When the dissociation of adsorbed Nb(CH₃O)₅ into adsorbed Nb(CH₃O)₄ and CH₃O on the Si-terminated NbSi₂(101̄2) surface is calculated with rev-vdW-DF2 (remark: the saddle has no imaginary mode on a rigid slab), the TS Nb···O distance (bond cleavage) is 2.84 Å, the net adsorbate charge at the transition state from Bader analysis is -1.73 e and the ZPE correction to the forward barrier is -0.02 eV.